Calculated properties

| crystal | space group | theory | result |
|---|---|---|---|
| SrScAs | I4/mmm, tetragonal | r²SCAN+rVV10 | Sr 4d contribution to N(E$_F$) in states per eV per Sr atom 0.64; Sc 3d contribution to N(E$_F$) in states per eV per Sc atom 0.81; As 4s contribution to N(E$_F$) in states per eV per As atom 0.008; As 4p contribution to N(E$_F$) in states per eV per As atom 0.045 |
| antiperovskite Sr$_3$SnO | Pm-3m, cubic | r²SCAN+rVV10 | average Bader volume of Sr 20.3 Å³; average Bader volume of Sn 56.9 Å³; average Bader volume of O 16.6 Å³ |
| Y$_2$Cu$_2$O$_5$ | C2/m, monoclinic | r²SCAN+U | largest spin magnetic moment in an atom-centered sphere 0.57 μ_B |
| KLiFe$_2$P$_2$ | P4mm, tetragonal | r²SCAN | ΔE$_f$ -0.5 eV/atom |